r2SCAN run on Ni2Rh2Ir5 (C2/m) finished: average net Bader charge per Ni atom = 0.29 e, average net Bader charge per Rh atom = 0.01 e, average net Bader charge per Ir atom = -0.12 e
r2SCAN run on Sc2Cr2C3 (C2/m) finished: plasma frequency ω_p = 2.03 eV, root mean square (RMS) electron velocity on the Fermi surface = 2.17 ×10⁵ m/s, resistivity–mean free path product (ρλ) = 30.1 ×10⁻¹⁶ Ω m², minimum unscreened plasma frequency = 1.45 eV, Drude plasma energy (maximum over directions) = 2.55 eV, ρλ product along the best axis = 19.2 ×10⁻¹⁶ Ω m²
r²SCAN shifted to the HSE06 gap run on CaCu2O4 (Pbcm) finished: refractive index in the long-wavelength limit = 2.55, ε_∞ = 6.52, refractive index at a wavelength of 589 nm = 3.01, birefringence in the long-wavelength limit = 0.712, birefringence (λ = 589 nm) = 1.133, lowest photon energy with direct absorption coefficient α_dir ≥ 1 μm⁻¹ = 2.23 eV
r²SCAN+U+rVV10 run on Rb2NiBr5 (I4mm) finished: energy above the hull (EAH) = 90 meV per atom, ρ = 3.96 g/cm3